Calculated properties

reaction Ru(CH2CHCHCH2)(PhEt)* → Ru(PhEt)* + CH2CHCHCH2* on Ru(0001) precovered with 7.5 NH per nm², 1.59 nm² cell, PhEt: ethylbenzene; harmonic transition-state theory on RPBE//rev-vdW-DF2 (remark: a lower path may have been missed; only an estimate, as no saddle converged; may be too fast, as any rise to the separated fragments isn't counted); log10 of the reaction probability per collision from the gas (300 °C, if the layer doesn't block it): -32.1
reaction Rh(acac)(CO)2* → Rh(CH3C(O)CHC(CH2)O)(CO)2* + H* on Rh(111) precovered with 23.5 B per nm², 1.57 nm² cell, acac: acetylacetonate; harmonic transition-state theory on rev-vdW-DF2 (remark: this method missed its lab check on clean surfaces' barriers; the layer has a lower arrangement that the search missed; the barrier may be too high, as the path starts above the reactants' lowest state; the surface itself rearranges; the search may have missed a lower arrangement of the layer; may be too fast, as any rise to the separated fragments isn't counted); log10 of the reaction probability per collision from the gas (300 °C): 0.0
decomposition of surface-bound MoCl4 to surface-bound MoCl3 and Cl on Mo(110) with 5.3 coadsorbed H atoms per nm², cell cross-section 1.12 nm^2; harmonic transition-state theory on rev-vdW-DF2 (remark: this method missed its lab check on clean surfaces' barriers; the barrier may be too low, as DFT didn't follow the whole path; may be too fast, as any rise to the separated fragments isn't counted); log10 of the reaction probability per collision from the gas (300 °C, if the layer doesn't block it): 0.0
the reaction Al(CH3CH(CH2)CH3)3* → Al(CH3CH(CH2)CH3)2* + CH3CH(CH2)CH3* on Al/Ni-terminated NiAl(110) precovered with 1.8 (Cp) per nm², 1.64 nm² cell; harmonic transition-state theory on RPBE//rev-vdW-DF2 (remark: the saddle has no imaginary mode on a rigid slab; getting through the layer probably has a higher barrier; may be too fast, as any rise to the separated fragments isn't counted); log10 of the reaction probability per collision from the gas (300 °C, if the layer doesn't block it): -20.6
reaction Cu(acac)2* → Cu(acac)* + acac* on Al-terminated θ-CuAl2(001) precovered with 3.8 CH3 per nm², 1.83 nm² cell, acac: acetylacetonate; harmonic transition-state theory on rev-vdW-DF2 (remark: this method missed its lab check on clean surfaces' barriers; the barrier may be far too high, as the path may not begin at the reactant's lowest pose; the surface itself rearranges; the layer rearranges into a higher form than its reference, and a lower one may exist; the search may have missed a lower arrangement of the layer; an earlier saddle may be higher; may be too fast, as any rise to the separated fragments isn't counted); log10 of the reaction probability per collision from the gas (300 °C, if the layer doesn't block it): 0.0